compound & space group & functional & result \\
\hline
Hf$_{4}$GaSi & I422 & LDA & density of states within about 0.4 eV of the Fermi level 0.831 states/eV per atom \\
Ag$_{4}$CuAu$_{3}$As$_{4}$ & I-42m & PBEsol+D3 & density of states within about 0.4 eV of the Fermi level 0.359 states/eV per atom \\
Ta5Mo & P-1 & HISS & density of states within about 0.4 eV of the Fermi level 0.808 states/eV per atom \\
Zr4Nb3VW4 & P2/m & PBEsol & density of states within about 0.4 eV of the Fermi level 1.061 states/eV per atom; shear modulus (Hill average) 59.88 GPa; Young's modulus (Hill average) 162.3 GPa; highest zone-centre vibration of the computed cell 311.8 cm⁻¹; energy of mixing from ZrNbW and ZrVW in the Imma structure 2.33 meV/atom; Poisson's ratio (Hill average) 0.355 \\